Simulation summary

LAK ΔSCF on r2SCAN geometries run on amorphous ternary oxide containing indium and gallium in a mole ratio of 3 to 1, Ga atom (neighbours O at 1.89, 1.89, 1.92 and 2.00 Å; H at 1.81 Å; nearest metal In at 3.11 Å; 1.81 Å from the defect) at an O vacancy holding one H (charge +1; as H on metal; the missing O was bonded to 3 In and 1 Ga; nearest metals Ga at 2.0 Å, In at 2.1 Å, In at 2.2 Å, In at 2.4 Å and In at 3.6 Å) (remark: not checked against measurements; a learned potential made the glass; without the cell's charged background, about 0.2 eV higher per unit of positive charge) finished: ΔEB(Ga 2p) with respect to the pristine-film Ga average = 0.26 eV